Simulation summary

| crystal | symmetry | system | method | remark | result |
|---|---|---|---|---|---|
| CaTaNO2 | I4/mcm | - | DFT (LDA) | - | electron band mass 0.33 m0 |
| ZrPo | P6_3/mmc | uniaxial [1-100] strain of +0.5% | DFT (LDA) | - | N(E) within ~0.2 eV of EF 0.387 states/eV per atom |
| Rb2CuNiCl6 | P-3m1 | +1% equibiaxial strain in (0001) | DFT-PBEsol | doubtful | cell volume per atom 24 Å³ per atom |
| La4PdPtAl2 | Pmm2 | - | DFT (r2SCAN) | - | ρ_calc 6.934 g/cm3; mean nearest-neighbour (NN) spacing 2.797 Å; unit-cell parameter a 4.400 Å; length of lattice vector b 4.738 Å; c 10.47 Å; average nearest-neighbor distance at the 7-coordinate La site 3.275 Å |
| RbLiCdSe2 | I-4m2 | - | hybrid DFT (HSE06) | doubtful: it includes the strain energy of another functional's geometry | formation energy per atom -1.2 eV atom⁻¹ |
| SiPdGe | Pnma | - | LAK | - | N(E) within ~0.4 eV of EF 0.247 states/eV per atom |
| rubidium calcium hydride | Pm-3m | +2.4% equibiaxial strain in (001) | G0W0+BSE | - | binding energy E_bind of the lowest momentum-direct exciton 0.697 eV; EX (lowest bright state) 5.097 eV; 589 nm refractive index with excitonic contributions included 1.815 |
| dinickel germanide | P-62m | using the Pt2Ge cell parameters | DFT (r2SCAN) | - | mean nearest-neighbour (NN) spacing 2.500 Å; avg. 1NN shell distance (Ni site) 2.785 Å |
| HgBe7S5Se3 | P3m1 | - | SevenNet-0 (machine-learned potential) | without LO-TO splitting | highest phonon wavenumber at q = 0 (without LO–TO splitting) 612 1/cm |
| Ga5As2Sb3 | R3m | - | DFT-PBEsol | - | computed band gap Eg 0.0 eV |
| FeCo5Al4 | P4/mmm | 20 GPa | DFT-PBEsol | - | cell volume per atom 10 Å³ per atom |
| Ga4AlP5 | R3m | +1.6% equibiaxial strain in (0001) | DFT (LDA) | - | hole conductivity effective mass (directional harmonic mean) 0.216 m0 |
| FePd7 | Fm-3m | +0.75% equibiaxial strain in (110) | DFT (r2SCAN) | - | N(E) within ~0.2 eV of EF 1.039 states/eV per atom; spin polarisation in the vicinity of the Fermi level -59.03 %; largest local spin magnetic moment μ_spin 3.642 μB; orbital moment m_orb of the most strongly magnetic element 0.065 μB; E_strain 1.467 meV/atom; average in-plane normal stress (+ tensile, − compressive) 2.120 GPa |
| C2H7N3O2 | P-1 | - | DD-PBE0 | - | computed Eg (direct) 7.032 eV |
| GaAsO4 | C2221 | - | DFT (r2SCAN) | - | θD from elastic constants 310.5 K |
| Ga2B2As3Sb | P3m1 | -1% equibiaxial strain in (10-10) | DFT-PBEsol | - | N(E) within ~0.2 eV of EF 0.194 states/eV per atom; E_strain 1.521 meV/atom; average in-plane normal stress (+ tensile, − compressive) -1.481 GPa |
| NaZn2AlSe4 | I-42m | - | vdW-DF | - | computed Eg (direct) 1.540 eV |
| Cu2Al2SSe3 | P1 | - | DFT-PBEsol | - | cell volume per atom 20 Å³ per atom |
| KMg4Bi3 | P4/mmm | - | WC | - | computed Eg (direct) 0.345 eV |
| CoPtSn8 | C222 | - | DFT (r2SCAN) | - | formation energy per atom -0.1 eV atom⁻¹ |
| NbTa2W8 | C2/m | - | PET-MAD-S 1.6 (machine-learned potential) | - | formation energy per atom -0.1 eV atom⁻¹ |
| LiSc4Co2 | R-3m | - | DFT-PBEsol | - | formation energy per atom -0.1 eV atom⁻¹ |
| Cd5ZnS3Se3 | P3m1 | -0.75% biaxial strain in the (10-10) plane | TPSS | - | computed band gap Eg 0.9 eV |
| Ti2TaAl3 | Cmmm | uniaxial [100] strain of -1.2% | PBEsol+DMFT | - | computed band gap Eg 0.0 eV |
| PbMnWO6 | P312 | - | DFT (r2SCAN) | - | elastic modulus C44 42.25 GPa; largest local spin magnetic moment μ_spin 2.831 μB; VRH Poisson's ratio 0.307; isotropic aggregate VP 4.853 km s⁻¹; shear sound speed (polycrystalline) 2.560 km s⁻¹; θD from elastic constants 358.9 K |
| AlAsSiS | P3m1 | - | DFT (LDA) | - | cell volume per atom 22 Å³ per atom |
| PdN2F14 | I4/m | - | HSE06+D3 | - | computed Eg (direct) 4.774 eV |
| Pd5CuSn4 | P4/mmm | - | PET-OMat-S (machine-learned potential) | - | wavenumber of the lowest-lying optical phonon at the Brillouin zone centre (negative if imaginary) 24.13 1/cm |
| SiGe8C | R3m | - | GFN1-xTB (tight binding) | doubtful: the k-mesh, or the interpolation on it, may be too coarse | N(E) within ~0.2 eV of EF 0.112 states/eV per atom |
| Hg2Be3SSe4 | R3m | - | DFT (r2SCAN) | - | electron band mass 0.12 m0 |
| Nb2GaC MAX phase | P63/mmc | +0.8% uniaxial strain along [11-20] | PET-OMat-S (machine-learned potential) | - | E_strain 0.630 meV/atom; uniaxial stress σ (positive in tension) 1.692 GPa |
| MgZnS2 | P3m1 | - | DFT (LDA) | - | hole conductivity effective mass (directional harmonic mean) 0.497 m0 |